Simulation summary

## amorphous SiO2 with 4.1 OH per nm², carrying the product of O-H* + MoOF4 → O-MoOF3* + HF, reaction MoOF3* + H2 → MoHF3(OH)*, 1.45 nm² cell, gas at 10 Pa
transition-state theory on optB88-vdW//r²SCAN+rVV10 results
remark: not checked against measurements; one patch of a glass that a learned potential made; the product can fall back, so it assumes a further step that takes 1 s; the slab has a lower form; with estimated vibrations
base-10 logarithm of the per-site net rate in s⁻¹ at 150 °C, assuming no competing reactions: -28.2
base-10 logarithm of the per-site net rate in s⁻¹ at 250 °C, assuming no competing reactions: -25.1
base-10 logarithm of the per-site net rate in s⁻¹ at 350 °C, assuming no competing reactions: -22.9
base-10 logarithm of the per-site net rate in s⁻¹ at 450 °C, assuming no competing reactions: -21.4